{"compound": "reaction CH₃C(C)C(CH₃)CHO* + O* → CH₃C(C)C(CH₃)CO* + OH* on the Ru(101̄5) surface", "method": "rev-vdW-DF2", "remark": "this method missed its lab check", "Ea relative to separately adsorbed reactants [eV]": 1.88}
{"compound": "non-crystalline SiO₂ carrying 4.1 OH per nm² of surface", "system": "Al atom (in CH3Al; bonded to C, and to 2 O of the surface) of the adsorbed product of the step O-H* + O-AlMe2* → (O)2AlMe* + CH4 (earlier: AlMe3 monomer binds at O-H and loses Me as CH4), surface coverage 0.69 nm⁻²", "method": "PBEsol ΔSCF on r2SCAN+rVV10 geometries", "remark": "its lab check passed, but had no case like this; one small patch, and a learned potential made the glass; the surface is metastable, as it has a lower form; its calibration, in a metal, may not carry over; the product may have lower forms", "binding energy Eb of the aluminum 2p3/2 level with respect to the vacuum level of the surface without adsorbates (calibrated to one measured line) [eV]": 80.64}
{"compound": "low-density amorphous InGaZnO₄ (4.75 g/cm³)", "system": "O atom (bonded to 1 In, 1 Ga and 2 Zn; to 1 In, 1 Ga and 1 Zn without the defect; 3.55 Å from the defect) at interstitial H (charge -1; as H on metal; nearest metals In at 1.8 Å, Ga at 2.8 Å, In at 3.1 Å, In at 3.1 Å and Zn at 3.2 Å)", "method": "r2SCAN meta-GGA", "remark": "such values missed their lab check; a learned potential made the glass; usually not the lowest form at this charge; the sign means little, as η is near 1", "¹⁷O quadrupolar coupling constant C_Q [MHz]": 3.12, "quadrupolar asymmetry parameter ηQ": 0.95}
{"compound": "bare amorphous HfO₂ surface", "system": "reaction Hf(CH3COO)3* + CH3COOH(g) → Hf(CH3COO)4* + H* (on O) at a top Hf atom (originally bonded to 5 O), cell area 1.19 nm²", "method": "rev-vdW-DF2//r2SCAN+rVV10", "remark": "not checked against measurements; a state may be metastable; crowded by its periodic images; one patch of a glass that a learned potential made", "reaction energy for uptake of the ligand [eV]": -1.13}